DFT results

W3Ta4Ti4 (space group C2/m, monoclinic), (100) face, film 14.4 angstroms in thickness | r²SCAN | N(E) within ~0.2 eV of EF: 1.198 states/eV per atom
Al5Co4Mn (space group P4/mmm, tetragonal) | r²SCAN (remark: doubtful) | V/N: 12 Å3/atom
NiPt5Co4 (space group P4/mmm, tetragonal), (110) face, film 3.8 angstroms in thickness | r²SCAN | N(E) within ~0.2 eV of EF: 0.908 states/eV per atom | DOS spin polarization near EF: -65.31 % | largest atomic spin magnetic moment: 2.278 μ_B
Mn4Cr3 (space group I4/mmm, tetragonal), (101) face, film 8.2 angstroms in thickness | r²SCAN+rVV10 | N(E) within ~0.2 eV of EF: 1.180 states/eV per atom
Al4Ti (space group I4/m, tetragonal) | MACE-MPA-0 (machine-learned potential) | V/N: 16 Å3/atom
MnHfF6 (space group R-3) | CHGNet 0.3.0 (machine-learned potential) (remark: without LO-TO splitting) | highest optical phonon frequency at Γ: 624 1/cm
Nb3TaTi3C7 (space group R3m, rhombohedral), nitrogen at the carbon position (site 5 of 7), N doping level: 14.3% | TM | N(E) within ~0.4 eV of EF: 0.326 states/eV per atom
CoAuIn2Sb2, (11-20)-oriented film, slab thickness of about 9 Å, indexed in the ordered cell, In atoms nearest the surface replaced with Sn | r²SCAN | work function φ: 4.6 eV
CaRuGa2 (space group Pnma), (001) surface, 8.8 Å film | HISS | work function φ: 3.1 eV
PdNbTi2 (space group P4/mmm, tetragonal), neutral niobium-on-titanium antisite defect, 32-atom supercell, elemental reference states | r²SCAN+SOC (remark: doubtful: it includes the strain energy of another functional's geometry) | E_form: 0.3 eV
LaMg8Sb6 (space group R-3, rhombohedral), (11-20) face, film 8.1 angstroms in thickness | HSE (remark: doubtful: it includes the strain energy of another functional's geometry) | surface energy per unit area: 0.7 J m-2
La2NiGaO6 (space group C2/m), neutral O vacancy (site 1 of 2), 40-atom cell, from the pure elements | GGA-PBEsol | E_form: 2.7 eV
SnZr6Mg (space group P-6m2, hexagonal), tantalum at the zirconium position (site 1 of 2), substitution level 1/18 | HISS | N(E) within ~0.4 eV of EF: 0.456 states/eV per atom
Ti3S5Te (space group P3m1), neutral S vacancy (site 5 of 5), 36-atom cell, from the pure elements | rVV10 | E_form: 2.9 eV
calcium hexafluorotitanate (space group C2/m, monoclinic), (010) face, film 11.6 angstroms in thickness | LDA | ionization potential: 8.9 eV
W3B2 (space group P4/mbm, tetragonal), neutral tungsten vacancy defect (6-fold site), 30-site supercell | r²SCAN | average nearest-neighbor outward relaxation at the defect site: -0.047 Å | largest displacement of a host atom: 0.081 Å
SnFrAs (space group P6_3mc, hexagonal), (10-10) face, film 11.0 angstroms in thickness | r²SCAN | surface energy per unit area: 0.4 J m-2
WYN3 (space group Ama2, orthorhombic), (100) face, film 7.5 angstroms in thickness | HSE | ionization potential: 5.1 eV
LaCa3Ge2 (space group Pmc2_1, orthorhombic) | r²SCAN | N(E) within ~0.4 eV of EF: 0.699 states/eV per atom
CdNa2SiSe4 (space group I-42m, tetragonal), (001) face, film 9.9 angstroms in thickness | HSE | surface energy per unit area: 0.7 J m-2
MnZn2AgS4 (space group I-42m, tetragonal), gallium at the zinc position, substitution level 1/8 | vdW-DF-C09 (remark: doubtful: it includes the strain energy of another functional's geometry) | substitution energy E_sub: -0.3 eV
BiKSeTe (space group R3m, rhombohedral), antimony at the selenium position, substitution level 1/7 | r²SCAN | unit-cell edge length a: 4.433 Å | c: 24.15 Å | average distance from the dopant site to its 6 nearest neighbors: 3.260 Å | atomic volume change ΔΩ/Ω0: 1.375 %
Sr4AsP3F4 (space group Cm, monoclinic) | r²SCAN | D_calc: 4.196 g/cm^3 | average nearest-neighbor distance: 2.408 Å | unit-cell edge length a: 8.425 Å | b: 8.027 Å | c: 7.268 Å | lattice angle β of the conventional cell: 106.8 deg
InAuRh2 (space group P4/mmm, tetragonal), neutral rhodium vacancy defect, 32-atom supercell, elemental reference states | mBEEF (remark: doubtful: it includes the strain energy of another functional's geometry) | E_form: 0.0 eV
Ruddlesden-Popper strontium orthotitanate, (100) face, film 3.9 angstroms in thickness | MS-B86bl | ionization potential: 3.9 eV
Mn2ZnC (space group P63/mmc), neutral Mn-on-Zn antisite, 32-atom cell | r²SCAN | N(E) within ~0.4 eV of EF: 0.379 states/eV per atom | DOS spin polarization near EF: -34.16 % | net spin magnetisation per cell: 43.29 μ_B
Ge3SSeTe (space group Cm, monoclinic), (010) face, film 9.9 angstroms in thickness | r²SCAN | calculated band gap: 0.7 eV
Zn4TaZr5 (space group P4/mmm, tetragonal), (110) face, film 9.4 angstroms in thickness | BEEF-vdW (remark: doubtful: it includes the strain energy of another functional's geometry) | surface energy per unit area: 1.7 J m-2
Zr3PbSr2F18 (space group Immm, orthorhombic) | r²SCAN | enthalpy of mixing ΔH_mix from the Fm-3m end members SrZrF6 and PbZrF6: 0.173 meV/atom
W3S4Te2 (space group Cm, monoclinic), bismuth at the tellurium position (site 1 of 2), substitution level 1/6 | HSE12 | calculated largest energy gap near the Fermi level: 0.927 eV | calculated energy gap between occupied and unoccupied states: 0.393 eV | net spin magnetisation per cell: 1 μ_B | largest atomic spin magnetic moment: 0.238 μ_B
CsRbSnBr6 (space group F-43m) | GGA-PBEsol | V/N: 34 Å3/atom
Zn2LaMg2 (space group I4/mmm, tetragonal), (100) face, film 4.3 angstroms in thickness | LDA | N(E) within ~0.2 eV of EF: 1.043 states/eV per atom